Crystal & Symmetry & Case & Functional & Remark & Result \\
\hline
SrLaAg10 & Pmmm & zinc dopant on a silver site (Zn(Ag)) (site 2 of 5), 1 in 20 & DFT (PBEsol) & - & average DOS within approximately ±0.4 eV of the Fermi level 0.500 states/eV per atom \\
Bi2Sb2STe5 & Cm & - & DFT-LDA & - & lowest q = 0 optical phonon frequency ν_opt (minus sign if imaginary) 36.65 cm^-1 \\
NbRhAl2 & Cmmm & - & WC & - & average DOS within approximately ±0.4 eV of the Fermi level 0.393 states/eV per atom \\
SrNiCu2 & R3m & (11-20)-oriented surface, 4.1 Å film & AM05 & - & vacuum work function 3.2 eV \\
Mn3Fe4 & Fmm2 & - & MVS & doubtful: the cells may be in different spin or electronic states, so their differences needn't come from the stated change & average DOS within approximately ±0.4 eV of the Fermi level 1.080 states/eV per atom; spin polarisation near the Fermi level 13.29 %; max. atomic spin moment ms 3.048 Bohr magnetons \\
Pt3Au2 & P-3m1 & neutral C interstitial, 35-atom cell, Au-rich & HSE06 hybrid DFT & doubtful: it includes the strain energy of another functional's geometry & formation energy 0.3 eV \\
Ca2Ti2SO5 & Fmm2 & - & BEEF-vdW & doubtful & effective mass of electrons 2.18 mₑ \\
SrRhGa & P4/nmm & (1 0 1)-oriented surface, 3.7 Å film & r²SCAN+SOC & doubtful: it includes the strain energy of another functional's geometry & surface energy per unit area 1.0 J/m^2 \\